Computed values

* amorphous Al₂O₃ surface with an OH density of 7.2 nm⁻², reaction O-H* + AlMe2(OiPr) → O-AlMe(OiPr)* + CH4 (AlMe2(OiPr) = isopropoxodimethylaluminium) at a full inhibitor layer of (dimethylamino)trimethylsilane (bound by SiMe3(NMe2) + H* → SiC3H9* + C2H7N; 2.7 per nm²), less one molecule per cell,, 1.11 nm² cell, gas at 10 Pa: transition-state theory on HSE06-D3(BJ)//r2SCAN+rVV10 (remark: not checked against measurements; one patch of a glass that a learned potential made; the slab has a lower form; with estimated vibrations) log10 k_fwd (k_fwd in s⁻¹, adsorbed reactant) at 250 °C 7.1
* amorphous SiO₂ surface with an OH density of 4.1 nm⁻², reaction O-[C3H9Si]* + MoF6 → O-MoF5* + [C3H9Si]F at a full inhibitor layer of (dimethylamino)trimethylsilane (bound by SiMe3(NMe2) + H* → SiC3H9* + C2H7N; 2.8 per nm²), less one molecule per cell,, 1.45 nm² cell, gas at 10 Pa: transition-state theory on HSE06-D3(BJ)//r2SCAN+rVV10 (remark: not checked against measurements; an unconfirmed saddle; one patch of a glass that a learned potential made; the slab has a lower form; with estimated vibrations) log10 k_fwd (k_fwd in s⁻¹, adsorbed reactant) at 400 °C -2.5
* clean W(110), reaction [C5H4N]* + Hf(NEtMe)4 → NEtMe* + [C5H4N]Hf(NEtMe)3* (Hf(NEtMe)4 = tetrakis(ethylmethylamido)hafnium) at a full inhibitor layer of pyridine (bound by pyridine → C5H4N* + ½ H2; 4.7 per nm²), less one molecule per cell,, 1.48 nm² cell, gas at 10 Pa: transition-state theory on optB88-vdW//r2SCAN+rVV10 (remark: not checked against measurements; from a constrained structure, not a true saddle; with estimated vibrations) log10 k_fwd (k_fwd in s⁻¹, adsorbed reactant) at 250 °C -18.9
* clean Ru(0001), reaction Ta(NMe2)5 → Ta(NMe2)4* + NMe2* (Ta(NMe2)5 = pentakis(dimethylamido)tantalum) at a full inhibitor layer of bis(dimethylamino)dimethylsilane (bound by SiMe2(NMe2)2 → SiC6H17N2* + ½ H2; 1.9 per nm²), 1.57 nm² cell, gas at 10 Pa: transition-state theory on optB88-vdW//r2SCAN+rVV10 (remark: not checked against measurements; an unconfirmed saddle; the inhibitors move aside, over an unknown barrier; with estimated vibrations) log10 k_fwd (k_fwd in s⁻¹, adsorbed reactant) at 250 °C -14.9
* Cu₂O(100) with a bridging OH density of 5.6 nm⁻², as a model of the native oxide on Cu, reaction MoOF4 → MoOF3* + F*, 1.43 nm² cell, gas at 10 Pa: transition-state theory on optB88-vdW//r2SCAN+rVV10 (remark: r2SCAN+rVV10 missed its lab check on sticking probabilities; a lower path may exist; an electron probably moves on adsorption; with estimated vibrations) log10 k_fwd (k_fwd in s⁻¹, adsorbed reactant) at 250 °C 2.1
* amorphous HfO2 with 6.7 OH per nm², reaction C6H11* + H2 → C6H12 + H* at a full inhibitor layer of 3-hexyne (bound by hexyne + H* → C6H11*; 2.5 per nm²), 1.19 nm² cell, gas at 10 Pa: transition-state theory on rev-vdW-DF2//r2SCAN+rVV10 (remark: r2SCAN+rVV10 missed its lab check on layers' densities and losses; a higher saddle may lie on the way; one patch of a glass that a learned potential made; with estimated vibrations) log10 k_fwd (k_fwd in s⁻¹, adsorbed reactant) at 250 °C -15.7
* clean Cu(111), reaction HfCp(NMe2)3 → C11H22HfN3* + H* (by C-H scission; HfCp(NMe2)3 = (cyclopentadienyl)tris(dimethylamido)hafnium) at a full inhibitor layer of 1-octanethiol (bound by OctSH → C8H17S* + ½ H2; 6.1 per nm²), 1.48 nm² cell, gas at 10 Pa: transition-state theory on optB88-vdW//r2SCAN+rVV10 (remark: not checked against measurements; a structure isn't fully relaxed; a surface atom is drawn up, over an unknown barrier; from a constrained structure, not a true saddle; its electronic state is in doubt; with estimated vibrations) log10 k_fwd (k_fwd in s⁻¹, adsorbed reactant) at 250 °C -28.7
* hydroxylated monoclinic ZrO₂(1̄11) facet bearing 4.5 bridging OH groups per square nanometer, reaction Ru(tmm)(CO)3 → Ru(tmm)(CO)2* + CO (Ru(tmm)(CO)3 = tricarbonyl(trimethylenemethane)ruthenium) at a full inhibitor layer of acetylacetone (enol) (bound by Hacac + OH* → C5H7O2* + H2O; 3.0 per nm²), 1.33 nm² cell, gas at 10 Pa: transition-state theory on optB88-vdW//r2SCAN+rVV10 (remark: not checked against measurements; from a constrained structure, not a true saddle; with estimated vibrations) log10 k_fwd (k_fwd in s⁻¹, adsorbed reactant) at 250 °C -25.4
* beta-Si₃N₄ (0001) with 6.0 OH and 6.0 NH groups per nm², reaction O-H* + Ru(chd)(CO)3 → O-Ru(CO)3(chd·H)* (Ru(chd)(CO)3 = tricarbonyl(1,3-cyclohexadiene)ruthenium), 1.50 nm² cell, gas at 10 Pa: transition-state theory on ωB97M-V//r2SCAN+rVV10 (remark: r2SCAN+rVV10 missed its lab check on sticking probabilities; a lower path may exist; the slab has a lower form; with estimated vibrations) log10 k_fwd (k_fwd in s⁻¹, adsorbed reactant) at 250 °C 1.6
* Si0.5Ge0.5(100)-(2×1), with one H on each dimer atom, reaction Ge-H* + SiH3Me → Ge-SiH2Me* + H2 (SiH3Me = methylsilane), 1.22 nm² cell, gas at 10 Pa: transition-state theory on ωB97M-V//r2SCAN+rVV10 (remark: r2SCAN+rVV10 missed its lab check on sticking probabilities; one random arrangement of the alloy) log10 k_fwd (k_fwd in s⁻¹, adsorbed reactant) at 250 °C -9.5
* clean Mo(110), reaction MoCp2H2 → MoH(C5H5)2* + H* (MoCp2H2 = bis(cyclopentadienyl)dihydridomolybdenum) at a full inhibitor layer of (dimethylamino)trimethylsilane (bound by SiMe3(NMe2) → SiC5H14N* + ½ H2; 2.0 per nm²), 1.54 nm² cell, gas at 10 Pa: transition-state theory on optB88-vdW//r2SCAN+rVV10 (remark: not checked against measurements; from a constrained structure, not a true saddle; the inhibitors move aside, over an unknown barrier; the top may be a constrained point on the way into the layer; with estimated vibrations) log10 k_fwd (k_fwd in s⁻¹, adsorbed reactant) at 250 °C 2.1
* H-terminated Si(110) (one H per top-layer Si atom), reaction SiH4 → SiH3* + H* (opening one of the surface's Si-Si bonds), 1.25 nm² cell, gas at 10 Pa: transition-state theory on HSE06-D3(BJ)//r2SCAN+rVV10 (remark: r2SCAN+rVV10 missed its lab check on sticking probabilities; with estimated vibrations) log10 k_fwd (k_fwd in s⁻¹, adsorbed reactant) at 250 °C -12.9